Computed values

1. Ag(111) with 3.5 Br/nm² on the terrace, etch step *AgBr + *Br → AgBr2(g) (the Ag is an adatom, and takes Br from the terrace), 1.15 nm² surface cell: r2SCAN+rVV10 (remark: not checked against measurements; another form of the site takes a further ligand with no barrier) activation barrier 0.03 eV, reverse barrier (from the adsorbed products) 0.08 eV
2. bare TiN(100), reaction MoO2Cl2 → MoO2Cl2* (between the inhibitors) at a full inhibitor layer of aniline (bound by aniline → C6H6N* + ½ H2; 4.5 per nm²), 1.78 nm² cell: r2SCAN+rVV10 (remark: not checked against measurements; its electronic state is in doubt; the top may be a constrained point on the way into the layer) activation barrier (from the adsorbed state) 1.10 eV
3. otherwise clean 2×1-reconstructed Si(001) with one C atom at the closest like top site that shares no bond with the site, reaction SiH2Cl* → SiH2* + Cl* (decomposition of an adsorbed fragment; the group's Cl moves to a surface Si atom that is three or more bonds from its site, and its Si atom bonds to a surface Si atom that is two bonds from its site) at the two atoms of one dimer (Si-SiH2Cl and Si-Cl), 2.36 nm² surface cell: r2SCAN+rVV10 (remark: this method missed its lab check on barriers; a state with two lone dangling bonds may have a lower, spin-polarized form) activation barrier 0.61 eV, reverse barrier 1.26 eV
4. amorphous InGaZnO4 film surface with an areal OH density of 6.9/nm², reaction BuSH → SBu* + H* (by S-H scission; BuSH = butanethiol), 1.16 nm² supercell: ωB97M-V//r2SCAN+rVV10 (remark: r2SCAN+rVV10 missed its lab check on barriers; a lower path may exist; one patch of a glass that a learned potential made; the slab has a lower form) activation barrier (from the adsorbed state) 0.62 eV, transition-state energy (relative to the separated reactants) -0.33 eV